Calculated properties

| crystal | method | remark | result |
|---|---|---|---|
| monolayer PbI2 on TiSe2 | r2SCAN+rVV10 with HSE06 band edges | this method failed a lab check: a barrier's change between two contacts, against spectra | hole barrier 1.36 eV |
| Ga2AsP(100) [zincblende (110)]/CdO(100) | r2SCAN+rVV10 | - | work of separation 0.933 J/m²; shortest distance across 1.92 Å; interface dipole 1.28 eV |